Calculations on the etch step *In + *OH + HF(g) → *In-F + H2O(g) (HF turning OH into H2O, with its F going to In; once the site has reacted with 1 HF) on a-InGaZnO4 surface, no adsorbates (simulation cell with a 1.16 nm² cross-section parallel to the surface) with transition-state theory on ωB97M-V//r2SCAN+rVV10 (remark: not checked against measurements; one patch of a glass that a learned potential made; the products lie above the transition state) yield a log10(rate/s⁻¹) per free site, from the gas at 1 Torr and 25 °C of 3.9, a log10(rate/s⁻¹) per free site, from the gas at 1 Torr and 250 °C of 3.2, a log10(rate/s⁻¹) per free site, from the gas at 1 Torr and 600 °C of 2.8, a lg(k/s⁻¹) at 25 °C, reactant already adsorbed of 7.4, a lg(k/s⁻¹) at 250 °C, reactant already adsorbed of 9.3 and a lg(k/s⁻¹) at 600 °C, reactant already adsorbed of 10.2. With RPBE//rev-vdW-DF2, we obtain for the reaction NH* → H* + N* on Al/Sc-terminated Al3Sc(111) (remark: not checked against measurements) a reaction energy relative to isolated adsorbed species, without coadsorbate interactions of 0.51 eV.